First-principles data

free-standing (010) slab of polar orthorhombic (Pca21) HfO₂ with 6 cation layers, polar c axis, 2 O adsorbed as peroxide per 26 Å² cell on each surface by r2SCAN+rVV10 (remark: not checked against measurements; the k-mesh can miss a band edge) => electron affinity (E_vac − bulk E_C), higher-E_vac face 4.54 eV, χ (bulk CBM, lower-E_vac side) 3.25 eV
isolated slab with 6 metal-atom layers built from bulk P42/nmc Hf₀.₅Zr₀.₅O₂ in the (110) orientation, uncapped, strained -1.5% along both in-plane axes, Hf and Zr each occupying every other cation plane, face indexed on a 3.6 × 3.6 × 5.2 Å lattice by HSE06 on r2SCAN+rVV10 geometries (remark: not checked against measurements; it may have no barrier to the lower form; only metastable; the k-mesh can miss a band edge) => electron affinity E_vac − E_C (bulk E_C, avg. of both faces) 3.13 eV
free-standing wurtzite (P6_3mc) ZnO(101̄0) slab with 6 cation layers, biaxial strain ε = +2%, bare surfaces by r2SCAN+rVV10 (remark: not checked against measurements; the k-mesh can miss a band edge) => electron affinity E_vac − E_C (bulk E_C, avg. of both faces) 5.04 eV
free-standing TiO₂ in the rutile structure (P42/mnm, (100) slab, thickness = 6 cation layers), 2×2 cell, with 3 × (O replaced by 2 F) on each face per 54 Å² cell by r2SCAN+rVV10 (remark: not checked against measurements; the k-mesh can miss a band edge) => electron affinity E_vac − E_C (bulk E_C, avg. of both faces) 6.25 eV
a free-standing (110) film of 16 cation layers cut from monoclinic (P21/c) ZrO2, bare by one-shot HSE06 on r2SCAN+rVV10 orbitals and geometries (remark: not checked against measurements; the k-mesh can miss a band edge) => electron affinity E_vac − E_C (bulk E_C, avg. of both faces) 1.54 eV
unsupported (001) thin film of β-phase (C2/m) Ga₂O₃ with a thickness of 6 cation layers, indexed on a 12.2 × 3.0 × 5.8 Å cell, 2×1 cell, with 2 × (O replaced by NH) on each face per 37 Å² cell by one-shot HSE06 on r2SCAN+rVV10 orbitals and geometries (remark: not checked against measurements; sensitive to the arrangement of H; the k-mesh can miss a band edge) => electron affinity E_vac − E_C (bulk E_C, avg. of both faces) 4.08 eV